[AM05] Ba2FeNbO6 (P4/mmm), -3% biaxial strain in the (110) plane (remark: not the ground state): volume = 12.7 Å3/atom
[r²SCAN] hexagonal Zn₅C₂Te (P6̄2m), -3% biaxial strain in the (0001) plane: volume = 15.6 Å3/atom
[LDA] tetragonal ordered Sn₀.₂₅Si₀.₇₅Se₂ (P4̄): theoretical energy gap = 1.15 eV
[r²SCAN] hexagonal CrTaS₄ (P6̄m2), +4.5% biaxial strain in the (0001) plane: density of states N(E) averaged over approximately E_F ± 0.2 eV = 0.598 states/eV per atom
[HSE06@PBE] SnPtS4 (C2/m), +3% biaxial strain in the (001) plane: theoretical energy gap = 1.31 eV
[GGA-PBEsol] luzonite-type In₀.₂₅Ga₀.₇₅As, -1.2% biaxial strain in the (001) plane: volume = 23.7 Å3/atom
[r²SCAN] orthorhombic Si₃GeSn₂ (Imm2), -1.6% uniaxial strain along [001]: volume = 24.8 Å3/atom
[SCAN] trigonal CoSi₂ (P3̄m1): density of states N(E) averaged over approximately E_F ± 0.2 eV = 0.524 states/eV per atom
[PBE+U] triclinic Cd₂MnB₂O₆ (P1̄): magnetization M = 0.00 μ_B/atom
[Stillinger-Weber (force field)] rhombohedral Cd₂Zn₃S₃Se₂ (R3m), +1.5% uniaxial strain along [0001]: volume = 23.1 Å3/atom
[GGA-PBEsol] orthorhombic CaZnO₂ (Cmmm): hole eff. mass (directional harmonic avg.) = 3.708 m₀
[GGA-PBEsol] rhombohedral Sc₄VN₅ (R3̄m): volume = 10.5 Å3/atom
[GGA-PBE] orthorhombic SrLa (Cmmm), on the lattice of SrEu: theoretical energy gap = 0.00 eV
[LDA] NbMoS4 (P-6m2): formation energy per atom = -1.16 eV/atom
[GGA-PBE] Mg2LaMnAl2 (Cmcm): magnetization M = 0.55 μ_B/atom
[MACE-MPA-0 (machine-learned potential)] ZrPtNiSi2 (I-4m2) (remark: without LO-TO splitting): maximum zone-center phonon frequency (no LO-TO splitting) = 471 cm-1